Q: What does r2SCAN+rVV10 give for a surface W atom (bonded to 10 W, and to 2 C of the adsorbate; level with the adsorbate-free surface's top heavy atom; one of 2 alike) beside intact adsorbed pyrrole on bare W(110) (coverage 0.88 per nm²)?
A: The W-W bond length (min) is 2.70 angstrom, the largest bond length d(W–W) is 3.28 angstrom, the shortest W–C bond length to the adsorbate is 2.19 angstrom and the distance from W to its farthest bonded C neighbour in the adsorbate is 2.38 angstrom.